Calculated properties

* monoclinic C7H2F4N2O in P21/c, #14: r2SCAN+rVV10 shifted to the HSE06 gap refractive index in the long-wavelength limit 1.72, ε_inf 2.95, n at 589 nm 1.76, Δn (long-wavelength limit) 0.351, 589 nm birefringence 0.392, Vd 24
* NiAs-type TiAs: DFT-r2SCAN density of electronic states at εF 0.80 per eV per atom
* monoclinic La4CoCl5 in C2/m, #12: r2SCAN+rVV10 electron DOS mass mde 1.3 m₀, CB effective density of states at 300 K 3.7e+19 cm^-3, ΔE to next CB 0.45 eV, effective mass (holes) 2.2 m₀, density-of-states mass md* for holes 3.9 m₀, effective density of states in the valence band at 300 K 2e+20 cm^-3
* orthorhombic Sr5Fe5O14 in Pmmm, #47: r2SCAN+U elastic constant C11 261 GPa, elastic constant C12 106 GPa, elastic constant C13 93.3 GPa, elastic constant C22 266 GPa, elastic constant C23 97.6 GPa, elastic constant C33 245 GPa
* rhombohedral CaMn2SnO6 in R3, #146: r2SCAN+U elastic constant C15 9.8 GPa
* monoclinic TlAgCrCl6 in C2, #5: r2SCAN+U+rVV10 shifted to the HSE06 gap calculated absorption threshold measured from the band-gap energy 0.04 eV, direct absorption onset at α = 10 μm⁻¹ 1.14 eV, direct absorption coefficient at 589 nm 12 per μm, limiting efficiency of a 0.5-micrometre-thick solar cell based on the direct absorption spectrum 29.9 %
* tetragonal CoRh2Al3 in P4/mmm, #123: DFT-r2SCAN ΔEf -0.95 eV atom⁻¹
* monoclinic LiSrAmTeO6 in Pc, #7: DFT-r2SCAN Bader volume averaged over Li sites 3.1 Å^3, Bader volume averaged over Sr sites 15.6 Å^3, Bader volume averaged over Am sites 17.6 Å^3, Bader volume averaged over Te sites 8.2 Å^3, Bader volume averaged over O sites 13.3 Å^3
* half-Heusler GdNiBi: DFT-r2SCAN dNN(Gd–Ni) 2.81 Å, dNN(Ni–Bi) 2.81 Å
* cubic CsPaS3 in Pm-3m, #221: r2SCAN + spin-orbit coupling band gap Eg including spin-orbit coupling (r2SCAN) 1.19 eV
* orthorhombic Na3VOS3 in Cmc21, #36: DFT-r2SCAN electron effective mass 5.60 m₀
* orthorhombic Sr2Rh3Ge2 in Pmma, #51: DFT-r2SCAN spectral width of the hyperbolic regime 0.00 eV, mean interband ε″ (800–2500 nm) 27